Simulation summary

As measured, GaN (P63mc) has a band gap of 3.4 eV (bulk).
Q: What does PBE0@PBE give for gallium nitride?
A: The calculated energy gap is 3.6 eV.

Task: estimate the PBE+D2 result for BAl$_{2}$N$_{3}$ (No. 156) (at 6 GPa).
Answer: calculated energy gap 3.1 eV

Q: What does HSE give for Sc$_{4}$Ga$_{3}$BN$_{8}$ (No. 6)?
A: The calculated energy gap is 2.8 eV.

Q: What does PBE0 give for W3MoS4Te4 (P3m1) (remark: doubtful: the step to a band edge, which was taken from another method's bands, may not hold here)?
A: The calculated energy gap is 0.9 eV.